* Nb2MoCu (space group No. 123): WC N(E) within ~0.2 eV of EF 0.833 states/eV per atom, average Fermi velocity 3.491 10⁵ m/s
* NiAs-type PtSn: r²SCAN N(E) within ~0.2 eV of EF 0.347 states/eV per atom, average Fermi velocity 10.30 10⁵ m/s, Hill-averaged shear modulus GH 48.54 GPa, VRH Young's modulus 131.1 GPa, second-order elastic constant C11 188.1 GPa, second-order elastic constant C12 134.5 GPa
* V2Pd3Pt3 (space group No. 69): OFR2 N(E) within ~0.2 eV of EF 0.970 states/eV per atom, spin polarization P close to the Fermi level 73.37 %, maximum local spin moment 1.423 μ_B
* NiCo3Al4 (space group P4/mmm): WC N(E) within ~0.2 eV of EF 0.597 states/eV per atom
* ordered Hf0.5Ti0.5CrN (space group No. 6): GGA-PBEsol N(E) within ~0.2 eV of EF 0.687 states/eV per atom, spin polarization P close to the Fermi level -10.69 %, maximum local spin moment 0.640 μ_B
* Mn2Pt2PdNi (space group No. 99): LDA (remark: doubtful: it relaxed to a cell whose proportions differ from the given one's by over 8%) N(E) within ~0.2 eV of EF 1.450 states/eV per atom, spin polarization P close to the Fermi level 36.44 %, maximum local spin moment 2.195 μ_B
* ScRu2 (space group No. 227): vdW-DF-cx N(E) within ~0.2 eV of EF 1.040 states/eV per atom
* Zr5S4 (space group No. 87): GFN1-xTB (tight binding) N(E) within ~0.2 eV of EF 2.273 states/eV per atom
* Ti2Sn (space group No. 194), shear strain of +3.6% between the [1-100] and [0001] directions: v2-sregTM (remark: doubtful: the average over energy may be far from the value at the Fermi level itself, and can even change the other way) N(E) within ~0.2 eV of EF 0.571 states/eV per atom
* Pb2SnZnTe4 (space group P4/mmm), at 8 GPa: GGA-PBEsol N(E) within ~0.2 eV of EF 0.221 states/eV per atom
* CoNi5In2 (space group No. 139): HSE (remark: doubtful: it relaxed to a cell whose proportions differ from the given one's by over 8%) N(E) within ~0.2 eV of EF 0.307 states/eV per atom, spin polarization P close to the Fermi level -11.09 %, maximum local spin moment 2.065 μ_B
* rock salt scandium monoselenide (space group No. 225), -1.5% equibiaxial strain in (111): GGA-PBEsol N(E) within ~0.2 eV of EF 0.578 states/eV per atom, average Fermi velocity 6.690 10⁵ m/s, strain energy per atom 3.131 meV per atom, average in-plane stress (tensile positive) -1.609 GPa
* MgMnSi (space group No. 129), +2.4% axial strain along [001] at fixed cross-section: r²SCAN N(E) within ~0.2 eV of EF 0.523 states/eV per atom, spin polarization P close to the Fermi level -22.18 %, maximum local spin moment 2.702 μ_B
* CdMg5 (space group P-62m): BEEF-vdW N(E) within ~0.2 eV of EF 0.376 states/eV per atom
* MgZrCu4 (space group No. 216): AM05 N(E) within ~0.2 eV of EF 0.440 states/eV per atom
* In3Ag2Co2Sb3 (space group P3m1): r²SCAN N(E) within ~0.2 eV of EF 0.500 states/eV per atom
* Mg4CuGa (space group I422), +2.4% biaxial strain in the (110) plane: HSE N(E) within ~0.2 eV of EF 0.290 states/eV per atom
* Ti2Pt3Ni3 (space group Pmmm), -1% uniaxial strain along [010]: GGA-PBEsol (remark: doubtful: the average over energy may be far from the value at the Fermi level itself, and can even change the other way) N(E) within ~0.2 eV of EF 0.333 states/eV per atom
* ZrRu5Si4 (space group No. 123): mBEEF N(E) within ~0.2 eV of EF 0.354 states/eV per atom
* Zr2AuGa3 (space group No. 166): MN12-SX N(E) within ~0.2 eV of EF 0.318 states/eV per atom
* Cr7Si (space group No. 139): SOGGA11 N(E) within ~0.2 eV of EF 0.666 states/eV per atom
* Ti5Se4 (space group No. 87): GGA-PBEsol N(E) within ~0.2 eV of EF 0.720 states/eV per atom, Hill-averaged shear modulus GH 52.30 GPa, VRH Young's modulus 132.3 GPa, second-order elastic constant C11 146.2 GPa, second-order elastic constant C12 78.75 GPa, second-order elastic constant C13 55.69 GPa
* Cu5AgP (space group No. 123), shear strain of +2.25% between the [110] and [001] directions: LDA N(E) within ~0.2 eV of EF 0.323 states/eV per atom, strain energy per atom 1.174 meV per atom, shear stress 1.161 GPa
* WGaBr6 (space group No. 216), in the WGaCl6 lattice: WC N(E) within ~0.2 eV of EF 0.577 states/eV per atom
* europium disilicide (EuSi2) (space group No. 141): HISS N(E) within ~0.2 eV of EF 0.211 states/eV per atom, spin polarization P close to the Fermi level 2.65 %, maximum local spin moment 6.849 μ_B
* CuSn2Te3 (space group No. 71), +3.6% axial strain along [100] at fixed cross-section: GGA-PBEsol N(E) within ~0.2 eV of EF 0.416 states/eV per atom, strain energy per atom 8.943 meV per atom, uniaxial stress σ (positive in tension) 2.893 GPa
* hexagonal Sb2Te (space group No. 164), shear strain of +4.5% between the [11-20] and [1-100] directions: r²SCAN N(E) within ~0.2 eV of EF 0.091 states/eV per atom
* Zr2Ta5 (space group No. 139), in the Ti2Ta5 lattice: GGA-PBEsol N(E) within ~0.2 eV of EF 1.406 states/eV per atom
* La2PdAs2 (space group No. 194), at a pressure of 1 GPa: HSE N(E) within ~0.2 eV of EF 0.114 states/eV per atom
* Y4CuZn (space group No. 123): r²SCAN N(E) within ~0.2 eV of EF 1.146 states/eV per atom
* Cr8Al (space group No. 139): MGGAC N(E) within ~0.2 eV of EF 0.689 states/eV per atom
* LiAu2Al (space group Fm-3m): r²SCAN N(E) within ~0.2 eV of EF 0.237 states/eV per atom, average Fermi velocity 13.46 10⁵ m/s